Calculated properties

[DFT-r2SCAN] MgZn3O4 (P-43m), -3% uniaxial strain along [001]: mass density = 5.008 g/cc, average nearest-neighbor distance ⟨d_NN⟩ = 1.965 Å, shortest O–X distance (X in the first shell) = 1.958 Å, largest O–ligand distance in the first coordination shell = 1.977 Å, average strain perpendicular to the loading direction = 1.307 %
[DFT-r2SCAN] Nb3W3AlSn (R3): mass density = 11.95 g/cc, average nearest-neighbor distance ⟨d_NN⟩ = 2.608 Å, a-axis lattice constant = 7.265 Å, lattice parameter c = 8.900 Å, d_avg (W site to first-shell neighbours) = 2.524 Å
[DFT-HSE06] Rb2PoCl6 (I4/m, tetragonal): mass density = 3.248 g/cc, average nearest-neighbor distance ⟨d_NN⟩ = 2.790 Å, a-axis lattice constant = 7.455 Å, lattice parameter c = 10.91 Å, d_avg (Cl site to first-shell neighbours) = 2.601 Å
[DFT-r2SCAN] WMnSr2O6 (I4/m, tetragonal) (remark: not the ground state): mass density = 6.593 g/cc, average nearest-neighbor distance ⟨d_NN⟩ = 2.075 Å, a-axis lattice constant = 5.623 Å, lattice parameter c = 8.126 Å, mean distance between the tungsten site and the 6 closest atoms = 1.922 Å [expt.: WMnSr2O6 (cubic, (NH4)3FeF6 type, Fm-3m): density = 6.59 g/cm³ (calculated from lattice constant)]
[DFT-r2SCAN] Ag8CuCo (Cmmm, orthorhombic) (remark: not the ground state): mass density = 10.09 g/cc, average nearest-neighbor distance ⟨d_NN⟩ = 2.768 Å, a-axis lattice constant = 4.052 Å, length of lattice vector b = 19.82 Å, lattice parameter c = 4.041 Å, mean distance between the silver site and the 12 closest atoms = 2.864 Å
[DFT-r2SCAN] ZnPtMg2 (Fm-3m, cubic): mass density = 7.978 g/cc, average nearest-neighbor distance ⟨d_NN⟩ = 2.754 Å, a-axis lattice constant = 6.360 Å, mean distance between the zinc site and the 12 closest atoms = 2.896 Å
[DFT-HSE06] C3Si5 (I-42m): mass density = 2.966 g/cc, average nearest-neighbor distance ⟨d_NN⟩ = 1.959 Å, a-axis lattice constant = 4.639 Å, lattice parameter c = 9.181 Å, mean C–neighbor distance (4 nearest neighbors) = 1.941 Å
[DFT-r2SCAN] Cu2SrGe (R-3m, rhombohedral): mass density = 5.878 g/cc, average nearest-neighbor distance ⟨d_NN⟩ = 2.602 Å, a-axis lattice constant = 4.218 Å, lattice parameter c = 15.81 Å, mean distance between the germanium site and the 6 closest atoms = 2.464 Å